Simulation summary

According to r2SCAN on HSE06 geometries, interstitial F in InGaZnO4 in P2/m (Ga and Zn ordered in rows, charge +2, spin 3/2, about Cs symmetry, nucleus: O with 1 Ga at 1.90 Å and 2 Zn at 1.98 to 2.02 Å, 6.61 Å from the atom with the most spin, mean of 2 alike) (remark: in a test radical the isotropic part was over 25% off the all-electron value) has an a_iso(¹⁷O) of -21.4 MHz and an A_dip(¹⁷O) (A∥ = A_iso + 2A_dip) of -17.1 MHz.
At the r2SCAN+rVV10 level, tetragonal (P42/nmc) Hf0.5Zr0.5O2 with Se on 3.12% of the anion sites (stress-free, one quasi-random Hf16Zr16O62Se2 cell) (remark: the tetragonal cell is distorted, and is tetragonal only on average) shows a Hf effective coordination number of 6.2, a mean Hf bond length of 2.120 Å, a Zr effective coordination number of 6.3, a mean Zr bond length of 2.153 Å, an O effective coordination number of 3.2 and a mean O bond length of 2.136 Å.
At the r2SCAN+rVV10 level, the 12-formula-unit anatase TiO2 cell containing 1 Ca_Ti and 1 oxygen vacancy (V_O) (lowest arrangement found, stress-free, space group Cm) (remark: not checked against measurements) shows a VBM O fraction of 0.97, a titanium character of the conduction-band-edge states of 0.93 and an oxygen character of the conduction-band-edge states of 0.07.
According to r2SCAN, an In atom (neighbours O at 2.06, 2.09, 2.11 and 2.32 Å; nearest metal Ga at 3.13 Å; 1.92 Å from the defect) with the most spin in its sphere at an O vacancy (charge +1; the missing O was bonded to 4 In; nearest metals In at 1.9 Å, In at 2.3 Å, In at 2.5 Å, In at 2.7 Å and In at 3.6 Å) in amorphous In-Ga-Zn oxide (In:Ga:Zn = 2:1:1) (remark: not checked against measurements; a learned potential made the glass; this method's Ga and In couplings were 30 to 70% too small in two measured radicals; the isotropic part lacks core polarization; this form is never the stable one in HSE06) has a Fermi contact term for ¹¹⁵In of 2329 MHz, a principal value of A(¹¹⁵In) with the smallest magnitude of 2251 MHz, a principal ¹¹⁵In hyperfine coupling constant of intermediate magnitude of 2252 MHz and a largest-magnitude principal value of the ¹¹⁵In hyperfine tensor of 2483 MHz.